First-principles data

Fr2RhF5 [P4/mmm] ((001) plane strained biaxially by -1%) was studied in HSE, where its net magnetic moment μ equals 0.00 μ_B/atom. ScAl2N3 [I-4m2] (under uniaxial strain of +1% in the [001] direction) was studied in BEEF-vdW, where its calculated min. direct gap equals 2.611 eV. Within N12, Cd2Hg3Te5 [R3m] is found to have a calculated VBM–CBM gap of 0.00 eV. Within PET-OMat-S (machine-learned potential), ScNiF6 [R-3] (at 1.5 GPa) is found to have a lowest optical phonon frequency at Γ (imaginary shown as negative) of 128.0 cm-1.